Simulation summary

- Ca5Zn4 (010) surface [C2/m], top layer Ca5Zn4, then Ca5Zn4: r2SCAN meta-GGA direction-averaged surface stress (tensile positive) 0.4 N/m
- BaPd2P2 (101) surface [P4/mmm], top layer half a plane of Pd, then P: r2SCAN meta-GGA direction-averaged surface stress (tensile positive) 0.9 N/m